crystal; space group; system; theory; result
BiInCdMg; Pmmm; -1.6% uniaxial strain along [001]; PBEsol; "DOS near EF (about ±0.2 eV) 0.421 states/eV per atom; Fermi-surface average of vF 9.266 10⁵ m/s; strain energy 0.968 meV atom⁻¹; uniaxial normal stress (compression negative) -0.628 GPa"
MgInZr2; P4/mmm; on the lattice of Zr2InAl; WC; "DOS near EF (about ±0.2 eV) 0.870 states/eV per atom; Fermi-surface average of vF 3.204 10⁵ m/s"
IrLa; R-3m; -; HSEsol; DOS near EF (about ±0.2 eV) 0.522 states/eV per atom
ScAg2Ge; P4/mmm; -; HSE06; "DOS near EF (about ±0.2 eV) 0.461 states/eV per atom; Hill-averaged shear modulus GH 31.99 GPa; Hill-averaged Young's modulus 85.28 GPa; second-order elastic constant C11 127.1 GPa; second-order elastic constant C12 100.5 GPa; second-order elastic constant C13 60.85 GPa"
Ag2EuSi2; I4/mmm; -; PBEsol+U+SOC; "DOS near EF (about ±0.2 eV) 0.308 states/eV per atom; highest spin moment of any atom 6.647 μB; largest magnitude of the atomic orbital moment μL 0.086 μB"
Au2RhTa; P4/mmm; on the lattice of TaRhNi2; r2SCAN+rVV10+SOC; "DOS near EF (about ±0.2 eV) 1.000 states/eV per atom; Fermi-surface average of vF 2.674 10⁵ m/s"
InCuPdHf; F-43m; -; r²SCAN; "DOS near EF (about ±0.2 eV) 0.362 states/eV per atom; Fermi-surface average of vF 5.494 10⁵ m/s; Drude ħω_p (rms average over x, y and z) 4.291 eV; direction-averaged resistivity scaling figure of merit (ρ0λ) 15.96 10⁻¹⁶ Ω m²"
V6CN2; P-31m; -; HSE06; "DOS near EF (about ±0.2 eV) 0.339 states/eV per atom; Hill-averaged shear modulus GH 152.3 GPa; Hill-averaged Young's modulus 391.0 GPa; second-order elastic constant C11 501.4 GPa; second-order elastic constant C12 194.2 GPa; second-order elastic constant C13 202.4 GPa"